Computed values

| crystal | space group | theory | result |
|---|---|---|---|
| tetragonal cerium cobalt silicide CeCoSi | P4/nmm | GGA-PBEsol | spin polarisation near the Fermi level 76.30 %; largest spin moment on one atom 0.611 μB |
| orthorhombic intermetallic Ta₂Pt₃ | Cmcm | PET-MAD-S 1.6 (machine-learned potential) | shear modulus (Hill average) 90.27 GPa; Young's modulus (Hill average) 234.3 GPa; Poisson's ratio (Hill average) 0.298; longitudinal speed of sound in a polycrystal 4.031 km/s; transverse speed of sound in a polycrystal 2.163 km/s; elastic Debye temperature 283.6 K |